First-principles data

At the DD-r2SCAN level, the silicon–bismuth complex (Siᵢ–Bi_{Si}) in diamond cubic elemental silicon (total magnetic moment 1 μB for q = +2 and 0 μB for q = +1, metastable configuration at q = +1) (remark: one charge is never the lowest (negative U); it has rearranged away from the named sites; the pair isn't bound at some charges) shows a (+2/+1) charge transition level above the VBM of 0.41 eV and a (+2/+1) charge transition level below the CBM of 0.74 eV.
At the HSE06 level, the boron interstitial (Bᵢ) in Bi₃SbTe₆ [R3̄m] (atomically ordered alloy) (remark: a lower state may be missing; spin-orbit coupling matters here, and is left out; this method missed its lab check) shows a (+3/+1) charge transition level above the VBM of 0.38 eV and a (+3/+1) charge transition level below the CBM of 0.34 eV.
According to DD-RSH-CAM, a lead-on-aluminum substitution (Pb_{Al}) in InAl₃As₄ [P4̄3m] (atomically ordered alloy) (remark: spin-orbit coupling matters here, and is left out; this method missed its lab check) has a (+1/0) charge transition level above the VBM of 1.51 eV, a (+1/0) charge transition level below the CBM of 0.75 eV, a (0/-1) charge transition level above the VBM of 1.87 eV and a (0/-1) charge transition level below the CBM of 0.38 eV.
At the HSE06 level, the hydrogen–hafnium complex (Hᵢ–Hf_{La}) in hexagonal lanthanum sesquioxide [P3̄m1] (lowest formation energy configuration for each q) (remark: not checked against measurements) shows a (+2/0) charge transition level above the VBM of 3.35 eV, a pressure coefficient of ε(+2/0) − E_V of -4 meV/GPa and a ∂(E_CBM − ε(+2/0))/∂P of 9 meV/GPa.
According to DD-r2SCAN, Mg on B's site next to a vacancy of N in BN [F-43m] (in its lowest form at each charge) (remark: not checked against measurements) has a (0/-1) charge transition level above the VBM of 4.95 eV, a pressure coefficient of ε(0/-1) − E_V of 2 meV/GPa and a ∂(E_CBM − ε(0/-1))/∂P of 2 meV/GPa.
According to r2SCAN with HSE06 band edges, Ru on Si's site in Si2CN4 [Aea2] (remark: less sure for a partly filled d or f shell; an unsure finite-size correction; the carriers may be the host's own; a charge may not be stable; the host's gap may be too narrow) has a (-2/-3) charge transition level above the VBM of 5.12 eV and a (-2/-3) charge transition level below the CBM of 0.66 eV.
According to DD-r2SCAN, Hf on Si's site next to Hf on Si's site in alpha-quartz SiO2 [P3221] (in its lowest form at each charge) (remark: the pair may not be bound; not checked against measurements) has a (+1/0) charge transition level above the VBM of 2.45 eV.
At the DD-RSH-CAM level, a germanium-on-tellurium substitution (Ge_{Te}) in tellurobismuthite (dibismuth tritelluride) (6c site, 3 Bi and 2 Te neighbors at an average distance of 3.36 Å) (remark: spin-orbit coupling matters here, and is left out; may be too deep; this method missed its lab check) shows a (-1/-2) charge transition level above the VBM of 0.24 eV and a (-1/-2) charge transition level below the CBM of 0.46 eV.
At the G0W0@r2SCAN + r2SCAN relaxation energies level, a rhodium-on-barium substitution (Rh_{Ba}) in rhombohedral barium metatitanate (remark: less sure for a partly filled d or f shell; a charge may not be stable; the host's gap is unsure; a doubtful quasiparticle; not converged with the cell's size; not checked against measurements) shows a (0/-1) charge transition level above the VBM of 2.85 eV.
At the r2SCAN+rVV10 with HSE06 band edges + a hydrogenic model with r2SCAN's band mass level, a bromine-on-sulfur substitution (Br_{S}) in CdI2-type hafnium(IV) sulfide (remark: this method missed its lab check) shows a (+1/0) charge transition level above the VBM of 1.83 eV and a (+1/0) charge transition level below the CBM of 0.02 eV.
According to HSE06 + a hydrogenic model with r2SCAN's band mass, Cd on Ga's site in Ga7AlAs8 [F-43m] (an ordered alloy, on the 24g site with 4 As neighbours at a mean 2.46 Å) (remark: spin-orbit coupling matters here, and is left out; not checked against measurements) has a (0/-1) charge transition level above the VBM of 0.04 eV and a (0/-1) charge transition level below the CBM of 1.45 eV.
At the HSE06 level, Cl on C's site next to Ti on Si's site in 4H-SiC [P63mc] (in its lowest form at each charge) (remark: the spin is unsure; not checked against measurements) shows a (+2/+1) charge transition level above the VBM of 2.17 eV, a pressure coefficient of ε(+2/+1) − E_V of 9 meV/GPa and a ∂(E_CBM − ε(+2/+1))/∂P of -6 meV/GPa.